formula & symmetry & system & theory & ionization energy [eV] \\
\hline
Zr$_{2}$Sr$_{2}$Sb$_{2}$OF$_{2}$ & I4/mmm, no. 139 & (100) surface, 4.3 Å slab & GGA-PBEsol & 3.15 \\
In2GaAlS6 & C2/c & (010) surface, 7.8 Å film & GGA-PBEsol & 5.98 \\
Pb$_{2}$AcNaS$_{4}$ & I4/mmm, no. 139 & (100) surface, 8.9 Å slab & HSE & 4.70 \\
SnTiHfS₆ & Cm & two-dimensional structure, 1 ML & HSE06+D3(BJ) & 7.05 \\
CsTiO6I & P312 & (11-20) surface, 7.8 Å film & vdW-DF2 & 7.78 \\
PtSn$_{2}$ZrSe$_{8}$ & C2, no. 5 & sheet, 1 monolayer & HSE & 6.36 \\
HgBeS$_{2}$ & R3m, no. 160 & (11$\bar{2}$0) surface, 9.3 Å slab & MS-PBEl & 5.68 \\
Cd$_{2}$MgSe$_{3}$ & P$\bar{3}$m1, no. 164 & (10$\bar{1}$0) surface, 10.3 Å slab & LDA & 5.16 \\